Simulation summary

interstitial C at the Σ27 35.4° asymmetric GB (1 -4 1)/(-11 -4 5) in fcc Rh (stability rank 3 (of 129 sites, from the most stable down) by ML interatomic potential, 1.09 solute atoms per nm² of area) was studied in DFT (r2SCAN), where its shortest C-Rh distance equals 1.95 Å, its Bader charge of the C solute equals -0.55 e and its Voronoi volume of the C solute equals 9.7 Å³.